Formula  Case  Theory  Remark  Result
substrate-free ZrO₂ film 6 cation layers thick, cut parallel to the (100) plane of the antipolar Pbca crystal  indexed with a = 10.1 Å, b = 5.3 Å, c = 5.1 Å, (1×2) surface cell, unpassivated  HSE06 on r2SCAN+rVV10 geometries  not checked against measurements; the k-mesh can miss a band edge  electron affinity (from the bulk band edge, mean of both faces) 3.05 eV
a free-standing (001) film of 8 cation layers cut from β (C2/m) Ga2O3  indexed on a 12.2 × 3.0 × 5.8 Å cell, bare  r2SCAN+rVV10  not checked against measurements; the k-mesh can miss a band edge  electron affinity (from the bulk band edge, mean of both faces) 6.76 eV
unsupported 6-cation-layer Hf₀.₅Zr₀.₅O₂ (001) slab cleaved from the monoclinic P21/c phase  Hf/Zr in alternate layers, double-sided adsorption, 2 HCl per side, cell area 27 Å²  r2SCAN+rVV10  not checked against measurements; sensitive to the arrangement of H; the k-mesh can miss a band edge  electron affinity (from the bulk band edge, face with the higher vacuum level) 4.73 eV; electron affinity (from the bulk band edge, face with the lower vacuum level) 4.56 eV
a free-standing (011) film of 8 cation layers cut from polar orthorhombic (Pca21) HfO2  polar axis c, with 3 H2O taken up on each face per 37 Å² cell  one-shot HSE06 on r2SCAN+rVV10 orbitals and geometries  not checked against measurements; sensitive to the arrangement of H; the k-mesh can miss a band edge  electron affinity (from the bulk band edge, polarization's positive face) -0.09 eV; electron affinity (from the bulk band edge, polarization's negative face) 2.41 eV
(100) slab in vacuum with 4 cation layers cleaved from bulk rock-salt GaN (space group Fm-3m)  bare surfaces  r2SCAN+rVV10  not checked against measurements; the k-mesh can miss a band edge  electron affinity (from the bulk band edge, mean of both faces) 3.67 eV
isolated TiO₂(100) slab of 8 cation layers cleaved from bulk anatase (I41/amd)  7 adsorbed H₂O per face in a 2×1 cell (72 Å²)  r2SCAN+rVV10  not checked against measurements; some molecules are loosely bound and turn easily; sensitive to the arrangement of H; the k-mesh can miss a band edge  electron affinity (from the bulk band edge, mean of both faces) 4.08 eV
a free-standing (110) film of 10 cation layers cut from rock salt (Fm-3m) MgO  2×2 cell, with 1 H2O taken up on each face per 50 Å² cell  r2SCAN+rVV10  not checked against measurements; sensitive to the arrangement of H; the k-mesh can miss a band edge  electron affinity (from the bulk band edge, mean of both faces) 0.08 eV
unsupported (110) thin film of fluorite-structured CeO₂ (Fm-3m) with 8 cation layers  H₂O coverage of 6 per 42 Å² on each side  one-shot HSE06 on r2SCAN+rVV10 orbitals and geometries  not checked against measurements; some molecules are loosely bound and turn easily; sensitive to the arrangement of H; one-shot gaps come out too wide in this compound; the k-mesh can miss a band edge  electron affinity (from the bulk band edge, mean of both faces) 3.14 eV